Sn2Ge5Si in P3m1, -1.5% uniaxial strain along [0001] by PBEsol → strain energy 2.124 meV per atom, uniaxial normal stress (compression negative) -1.766 GPa
BaPt₂As in I4̄2d, #122, [110] axis strained uniaxially by -3% by PBEsol → atomic volume 26.9 A^3/atom
ordered AuGaTe₁.₅Se₀.₅ in C2, #5, (001) biaxial strain, ε = -3.6% by r²SCAN → maximum distance from Te to its first-shell neighbors 2.730 Å, (001) out-of-plane strain 3.911 %
SrPdH₄ in Immm, #71 by GW (G₀W₀@PBEsol) → theoretical band gap 2.76 eV
Al₂TeSe₄ in I4/m, #87, -3% strain along the [110] axis, no transverse cell relaxation by SOGGA → strain energy 4.031 meV per atom, uniaxial normal stress (compression negative) -1.812 GPa
ordered Cd₀.₂₅Hg₀.₂₅Zn₀.₅Te in P4̄m2, #115 by PBEsol+D3 → bulk modulus K 59 GPa
Cs2MgZnSTe2 in Cm by PET-OMAD-S (machine-learned potential) (remark: without LO-TO splitting) → highest optical phonon frequency at Γ 383 1/cm
nickel monoaluminide (NiAl) in Imma, #74 by BLYP → density of states within about 0.2 eV of the Fermi energy 0.243 states/eV per atom, mean Fermi velocity ⟨v_F⟩ 6.985 10⁵ m/s
Hg5Cu in P4/mmm by rVV10 (remark: doubtful: it includes the strain energy of another functional's geometry) → formation energy per atom 0.15 eV/atom
Ti₂WCu₆ in P6/mmm, #191 by PET-MAD-S 1.6 (machine-learned potential) → formation energy per atom 0.03 eV/atom
Ba₂CuO₂Se in P4/mmm, #123 by SevenNet-0 (machine-learned potential) → atomic volume 21.0 A^3/atom
ordered Hg₀.₇₅Zn₀.₂₅Se in Amm2, #38, 2 GPa by r²SCAN → lattice constant a 4.205 Å, lattice constant b 8.478 Å, length of lattice vector c 12.02 Å, density 7.620 g/cc, avg. NN distance r_NN 2.541 Å, mean Se-site bond distance (CN = 4) 2.595 Å
ScAlTa2O8 in Imm2 by PBEsol → orientationally averaged refractive index in the long-wavelength limit 2.250
magnesium antimonate (MgSb₂O₆) in C2/m, #12 by SevenNet-l3i5 (machine-learned potential) → bulk modulus K 95 GPa
HfNbRuZn in I4/mmm, #139, +3.38% shear deformation between [001] and [110] by HISS → density of states within about 0.2 eV of the Fermi energy 0.423 states/eV per atom, strain energy 4.453 meV per atom, shear stress component 2.673 GPa
CoAgGaSe2S in P1 by HSE06 (remark: not the ground state) → theoretical band gap 1.57 eV